crystal; case; method; remark; out-of-plane polar off-centering of cations relative to anions in cation plane 7 [Å]; out-of-plane polar off-centering of cations relative to anions in cation plane 8 [Å]
a shorted capacitor of wurtzite Al0.75Sc0.25N (0001) between Mo(110) electrodes; 8 cation planes thick, ordered alloy with zigzag chains of the rarer cation, bcc Mo strained to fit the film, abrupt single-domain model, planes counted from the interface that the polarization points away from; r²SCAN+rVV10; "not checked against measurements; the electrode is strained by up to 6.3%"; 0.57; 0.60
Pt(111)/wz-Al0.67Sc0.33N(0001)/Pt(111) heterostructure under short-circuit conditions; 8 cation planes thick, ordered alloy with zigzag chains of the rarer cation, at +1% biaxial strain, fcc Pt strained to fit the film, abrupt single-domain model, planes counted from the interface that the polarization points away from; r²SCAN+rVV10; not checked against measurements; 0.48; 0.53
a shorted capacitor of wurtzite Al0.67Sc0.33N (0001) between Co-ended CoAl(001) electrodes; 8 cation planes thick, ordered alloy with zigzag chains of the rarer cation, CsCl-type CoAl strained to fit the film, abrupt single-domain model, planes counted from the interface that the polarization points away from; r²SCAN+rVV10; not checked against measurements; 0.45; 0.43